Simulation summary

formula & system & theory & remark & result \\
\hline
reaction Ti(CH3)Cl3* + Si* → Ti(CH3)Cl2* + SiCl* on Si-terminated C49-TiSi2(021) (axes a < c < b) & - & harmonic transition-state theory on optB88-vdW//rev-vdW-DF2 & the same calculation in rev-vdW-DF2 missed its lab check on barriers; the surface itself rearranges & log10 of the reverse rate constant in s⁻¹ at 300 °C, per site at unit coverages 0.5 \\
amorphous indium gallium zinc oxide (In:Ga:Zn = 5:1:6 in atomic ratio) with interstitial hydrogen & mean over 5 sites with 3 In around the hydroxyl's O & hybrid DFT (HSE06) & a learned potential made the glass; not checked against measurements & lowest single-hop oxygen-to-oxygen proton migration barrier, charge +1 0.45 eV \\
SiH$_2$Br$_2$(ads) → SiHBr$_2$(ads) + H(ads) on the Mo(110) surface & - & rev-vdW-DF2 & it probably has a faster way to split; the saddle is mainly another motion than the bond's breaking; further bonds break past the saddle & breaking Si-H bond distance at the TS 1.67 Å; magnitude of the imaginary frequency at the transition state in the rigid-slab approximation 64 1/cm; net QTAIM charge on the adsorbate in the transition state -0.95 e; ZPE correction to E$_a$,fwd -0.05 eV \\
Al/Nb co-substituted Pca2₁ Hf$_{0.5}$Zr$_{0.5}$O$_2$ (Al on 12.5% of cation sites, Nb on 12.5% of cation sites) & stress-free, one quasi-random Hf12Zr12Al4Nb4O64 cell & r2SCAN+rVV10 & not checked against measurements & calculated energy band gap (counting any defect levels) 3.47 eV \\
isolated F⁰–Y⁰ atom pair & lowest electronic state found, spin-unrestricted & scalar-relativistic CCSD(T) & unlike r2SCAN's & net number of unpaired electrons at 0.7 Å 2; net number of unpaired electrons at 1 Å 0.00 \\
gas-phase ion-pair process e⁻ + C$_4$H$_2$ → CHCC⁺ + CH⁻ + e⁻ & parent molecule: butadiyne & B2GP-PLYP-D3(BJ)//ωB97X-D3(BJ) & not checked against measurements & thermodynamic energy threshold E$_{thr}$ at 0 K 16.75 eV \\
amorphous gallium zinc oxide with an atomic Ga:Zn ratio of 5:1 & H atom (neighbours Ga at 1.66 Å (which has 3 O), Ga at 1.78 Å (4 O); nearest O at 2.56 and 2.57 Å) at an O vacancy holding one H (charge 0; as H on metal; the missing O was bonded to 3 Ga; nearest metals Ga at 1.7 Å, Ga at 1.8 Å, Ga at 2.4 Å, Ga at 3.4 Å and Ga at 3.7 Å) & HSE06 on r2SCAN geometries & not checked against measurements; a learned potential made the glass; this form is never the stable one in HSE06 & one-third of the trace of the ¹H hyperfine tensor 2.1 MHz; ¹H hyperfine coupling tensor principal component (smallest in magnitude) 1.0 MHz; middle eigenvalue of the ¹H hyperfine matrix (ordered by magnitude) 1.3 MHz; ¹H A-tensor principal value (largest by absolute value) 4.2 MHz \\
amorphous SiO2 with 4.1 OH per nm² & reaction O-H* + Hf(OtBu)4 → O-Hf(OtBu)3* + tBuOH (Hf(OtBu)4 = tetrakis(tert-butoxo)hafnium) at a full inhibitor layer of bis(dimethylamino)dimethylsilane (bound by SiMe2(NMe2)2 + H* → SiC4H12N* + C2H7N; 2.1 per nm²), less one molecule per cell,, 1.45 nm² cell, gas at 10 Pa & transition-state theory on ωB97M-V//r2SCAN+rVV10 & not checked against measurements; crowded by its periodic images; one patch of a glass that a learned potential made; the reference layer relaxed to a lower form; the slab has a lower form; with estimated vibrations & Arrhenius activation energy E$_a$ with the adsorbed state as initial state, T = 250 °C 0.45 eV; lg(k/s⁻¹) for the reaction starting from the adsorbed state, 250 °C 7.3 \\
bare amorphous Al2O3 & reaction Al* + 3 CF3COOH(g) → Al vacancy holding 3 H + Al(CF3COO)3(g) at a top Al atom (originally bonded to 3 O), 1.11 nm² cell & RPBE//r2SCAN+rVV10 & r2SCAN+rVV10 missed its lab check on which materials etch; one patch of a glass that a learned potential made & overall reaction energy per removed atom -1.94 eV \\
lone Rh adatom at a square-microfaceted A step on Ir(111) & - & r2SCAN+rVV10 & this method missed its lab check on barriers & hopping activation energy on the upper side of the step, on the terrace 0.211 eV; E$_d$ for hopping along the lower side of the step edge 0.983 eV; step-descent barrier by hopping, from the upper step edge 0.544 eV; ES barrier for descent by hopping, E$_{saddle}$(step) − E$_{saddle}$(terrace) 0.077 eV; descent saddle-point energy for the exchange mechanism, relative to the upper-edge adsorption site 0.752 eV; Ehrlich–Schwoebel barrier for exchange (step-descent saddle energy minus terrace saddle energy) 0.284 eV \\
CH$_3$NH$_2$(ads) → CH$_3$NH(ads) + H(ads) on the W(110) surface & - & rev-vdW-DF2 & not checked against measurements & energy change of the surface reaction, each species adsorbed on its own -0.83 eV \\
isolated Rh adatom at an Mg-alloyed A-type step edge on Rh(111) (Mg in alternate edge sites) & - & transition-state theory on PBEsol & the same calculation in r2SCAN+rVV10 missed its lab check on barriers; the adatom is metastable, as it's lower once it enters or rearranges the surface; the added element's arrangement is assumed & per-path rate constant for interlayer hopping down the step at 25 °C 5.1e-11 s⁻¹; per-path rate constant for interlayer hopping down the step at 100 °C 1.9e-06 s⁻¹; per-path rate constant for interlayer hopping down the step at 250 °C 0.30 s⁻¹; per-path rate constant for interlayer hopping down the step at 400 °C 230 s⁻¹ \\